compound & space group & system & theory & remark & result \\
\hline
4H-CSi & P6$_{3}$mc & substitutional Mn impurity at the Si site, hexagonal Si site, spin moment 4 μB in charge state -1 and 5 μB in charge state -2 & DD-r2SCAN & - & mass-weighted displacement ΔQ between the charge states (-1/-2) 0.69 amu^½ Å; largest displacement of an atom between the charge states (-1/-2) 0.08 Å \\
tetragonal P42/nmc ZrO$_{2}$ with Ca substituting 3.12% of the cation sites and charge-compensating vacancies on 1.56% of the O sites & - & Zr$_{31}$CaO$_{63}$ SQS supercell, one configuration, matched to the polar phase's (001) plane at -1% biaxial strain, own lowest-energy orientation & r2SCAN+rVV10 & - & density 6.018 g/cm³; effective polar phonon frequency 224 cm-1 \\
polar orthorhombic Hf$_{0.5}$Zr$_{0.5}$O$_{2}$ (space group 29) with cation-site Lu at 6.25% and compensating O vacancies on 1.56% of the O sublattice & - & stress-free, single Hf$_{15}$Zr$_{15}$Lu$_{2}$O$_{63}$ special quasirandom structure, lowest-barrier path found without constraints for polarization reversal in 32 formula units & HSE06 on r2SCAN+rVV10 geometries & - & calculated band gap (at the transition state) 5.43 eV \\
clean ruthenium (0001) surface & - & (1,3-cyclohexadiene)(p-cymene)ruthenium adsorbed on a full inhibitor layer of butanethiol (bound by BuSH → C4H9S* + ½ H2; 5.7 per nm²), lateral cell area: 1.57 nm² & transition-state theory on optB88-vdW//r2SCAN+rVV10 & not checked against measurements; with estimated vibrations & log10 of the rate constant of molecular desorption in s⁻¹ (150 °C) 9.6; log10 of the rate constant of molecular desorption in s⁻¹ (250 °C) 11.4; log10 of the rate constant of molecular desorption in s⁻¹ (350 °C) 12.6 \\
gaseous C6F14 & - & name: perfluorohexane & ωB97M-V//ωB97X-D3(BJ) & probably too low, as the hole spreads too widely & vertical ionization energy 12.42 eV \\
amorphous SiO2 with 4.1 F per nm² & - & reaction HfCl4 → HfCl3* + Cl* (opening one of the surface's Si-O bonds), 1.45 nm² cell & HSE06-D3(BJ)//r2SCAN+rVV10 & not checked against measurements; one patch of a glass that a learned potential made; the slab has a lower form & reaction energy (from the separated reactants to the adsorbed products) -0.78 eV \\
layered hexagonal GaN (layers constrained to be planar) with 25% of the cations replaced by Sc atoms that fill adjacent basal planes one after another & - & Ga$_{36}$Sc$_{12}$N$_{48}$ supercell, zero stress & r2SCAN+rVV10 & not checked against measurements & energy relative to the wurtzite phase 311.5 meV per formula unit \\
single F atom inserted into amorphous Ru$_{50}$Ta$_{50}$ & - & over-barrier hopping only, averaged over simulation cells & RPBE + harmonic transition-state theory on rescaled r2SCAN geometries and vibrations & not checked against measurements; a saddle's energy may be too low, if the glass itself settled; for H in metallic glasses such barriers are mostly above the measured ones; a learned potential made the glass; may be off by several orders of magnitude & log10 of the diffusivity in m²/s (25 °C) -33.9; log10 of the diffusivity in m²/s (100 °C) -28.4; log10 of the diffusivity in m²/s (400 °C) -18.7 \\
N_O in amorphous In-Ga-Zn-O (In:Ga:Zn = 1:2:1) & - & O site originally coordinated by three Ga atoms at 1.88, 1.93 and 1.98 Å & hybrid DFT (HSE06) & a learned potential made the glass; not checked against measurements, and a related check on crystals missed; one site in one model; includes a lasting rearrangement of the glass & transition level above valence band (+1/-1) 1.74 eV \\
clean β-Si$_{3}$N$_{4}$(0001) surface & - & etch step CHF3(g) → CHF (on 1 N) + 2 F (each on 1 Si), with the surface's Si-N parted (CHF3 breaking its C-F bond), periodic slab with a lateral area of 1.50 nm² & r2SCAN+rVV10 & not checked against measurements; the surface is metastable, as it has a lower form & activation barrier (from the start of the path) 0.17 eV; transition-state energy (relative to the separated reactants) -0.78 eV; reverse barrier 4.82 eV \\
single Pb atom on suspended single-layer 1H-WSe$_{2}$ with one V_Se in the top face & - & - & HSE06+rVV10 on r2SCAN+rVV10 geometries & the same calculation in r2SCAN+rVV10 missed its lab check & binding energy (at its deepest site, against the free atom, positive if bound) 3.38 eV; energy relative to the free atom (at the transition state for passing through) 3.77 eV; energy relative to an adatom on the pristine sheet (at its deepest site) -2.43 eV; energy relative to an adatom on the pristine sheet (at the transition state for passing through) 4.72 eV \\
theta-Al2O3 & C2/m & vacancy of Al, charge -2, spin 1/2, on the Al site with 4 O at a mean 1.77 Å, about Cs symmetry, nucleus: Al with 6 O at 1.80 to 2.09 Å, part of the defect, 6.34 Å from the atom with the most spin & hybrid DFT (HSE06) & the isotropic part lacks core polarization & principal ²⁷Al hyperfine value (smallest in size) 0.10 MHz; principal ²⁷Al hyperfine value (middle in size) -0.11 MHz; principal ²⁷Al hyperfine value (largest in size) -0.12 MHz \\
amorphous InGaZnO$_{4}$ quenched at 270 K/ps & - & Zn atom (bonded to 5 O; 2.65 Å from the defect) at interstitial H (charge +1; as a hydroxyl; nearest metals Ga at 2.6 Å, Zn at 2.7 Å, In at 2.7 Å, In at 3.0 Å and In at 3.0 Å) & HSE06 on r2SCAN geometries & such values missed their lab check; a learned potential made the glass; includes a lasting rearrangement of the glass & quadrupole coupling C_Q of ⁶⁷Zn 16.7 MHz \\
clean tungsten (110) surface & - & reaction [C6H4N3]H* + HfCl4 → [C6H4N3]HfCl3* + HCl at a full inhibitor layer of benzotriazole (bound by benzotriazole → C6H5N3*; 2.0 per nm²), lateral cell area: 1.48 nm² & r2SCAN+rVV10 & an unconfirmed saddle & reacting H-Cl distance at the transition state 1.57 Å; reacting Hf-N distance at the transition state 2.18 Å; reacting N-H distance at the transition state 1.31 Å; reacting Hf-Cl distance at the transition state 3.60 Å \\
gas-phase dissociative electron attachment e⁻ + AlMe2(SiH3) → AlMe2⁻ + SiH3 & - & - & ωB97M-V//ωB97X-D3(BJ) & not checked against measurements & thermochemical threshold energy at 0 K 2.16 eV \\
the aqueous cleavage of the Ge-Ge bond of GeH2(OH)-GeH3 (a cluster model of germanium) by water & - & 3 further explicit waters, in pure water, direct path with no adduct & PBE0-D3(BJ)/SMD//B3LYP-D4 & this method missed its lab check; in ωB97M-V/SMD it lies below a neighboring minimum, so is no barrier from that side & Gibbs energy of the second transition state relative to the separated reactants (H transfer, 25 °C) 121.1 kJ/mol \\
gas-phase reaction Mo(NEt2)6 → MoH(NEt2)5 + EtN=CHMe & - & - & ωB97M-V//PBE0-D3(BJ) & not checked against measurements; a species has a lower, rearranged form & reaction enthalpy at 298 K 80.9 kJ/mol; Gibbs energy of reaction at 298 K and 1 bar 11 kJ/mol; Gibbs energy of reaction at 500 K and 1 bar -35 kJ/mol; Gibbs energy of reaction at 700 K and 1 bar -81 kJ/mol \\
Co$_{6}$Ge$_{6}$Mg & P6/mmm & r²SCAN geometry & hybrid DFT (HSE06) & - & mean Fermi velocity 7.19 ×10⁵ m/s \\
gas-phase reaction TiCp2Cl2 + HF → TiCp2FCl + HCl & - & - & transition-state theory on ωB97M(2)//PBE0-D3(BJ) & not checked against measurements; the barrier from the reactants' complex may be much higher & log10 of the rate per molecule in s⁻¹ under 100 Pa of the co-reactant (200 °C) -2.3; log10 of the rate per molecule in s⁻¹ under 100 Pa of the co-reactant (300 °C) -1.5; log10 of the rate per molecule in s⁻¹ under 100 Pa of the co-reactant (400 °C) -0.8 \\
MoP & P-6m2 & free-standing 1.75 nm thick (0001) film, 11 atomic layers, both faces Mo-terminated, with 5.5 N atoms/nm² adsorbed in an ordered layer on the top face & PBEsol on rescaled r2SCAN geometries & this method missed its lab check on elements' work functions & work function (mean of the top and bottom faces) 4.53 eV \\
ZrN & Fm-3m & randomly placed Zr vacancies, 2.9 per 100 lattice sites, or 6% of the Zr sites & DFT (PBEsol) & - & root-mean-square displacement of the atoms from their lattice sites 0.07 Å; largest principal strain against the perfect crystal at equal volume (in any cell, uncertain by up to 2 points) 0.2 % \\
Cl + Cr system (two neutral atoms in free space) & - & lowest electronic state found, interaction energy divided by the bare nuclear Coulomb repulsion & scalar-relativistic r2SCAN & not checked against measurements & screening function (1.1 Å apart) 0.00825; screening function (1.2 Å apart) 0.00581; screening function (1.3 Å apart) 0.00392; screening function (1.4 Å apart) 0.00245; screening function (1.5 Å apart) 0.00131; screening function (1.6 Å apart) 0.000441 \\
a-In–Ga–Zn–O with cation ratio In:Ga:Zn = 1:1:4 & - & Zn atom (bonded to 6 O; to 4 O without the defect; 2.66 Å from the defect) at interstitial H (charge -1; as a hydroxyl; nearest metals Zn at 2.2 Å, Zn at 2.7 Å, In at 2.7 Å, Zn at 2.7 Å and Zn at 2.8 Å) & DFT (r2SCAN) & not checked against measurements; a learned potential made the glass; it may ionize in a larger cell; metals trap two of the electrons, and in HSE06 such forms are almost never as stable as charge +1; without the cell's charged background, about 0.2 eV higher per unit of positive charge; with the core hole its sign may differ & initial-state Zn 1s binding-energy shift (relative to its element's mean in the defect-free film) -0.40 eV; initial-state Zn 1s binding-energy shift (relative to the same atom without the defect) -0.50 eV \\
Sc-substituted AlN in the layered hexagonal phase, kept flat, with Sc at 8.33% cation-site occupancy & - & in-plane cell vectors of the wurtzite phase's (0001) plane scaled by -1% biaxial strain, one special quasi-random Al$_{44}$Sc$_{4}$N$_{48}$ cell & r2SCAN+rVV10 & not checked against measurements & energy relative to the wurtzite film 460.4 meV per formula unit \\